Calculated properties

Within r2SCAN meta-GGA, Pr6MoO12 in R-3, No. 148 is found to have a LTC in the direction of easiest heat flow at 300 K from the phonon Boltzmann equation at the r2SCAN level of 3.64 W/m-K.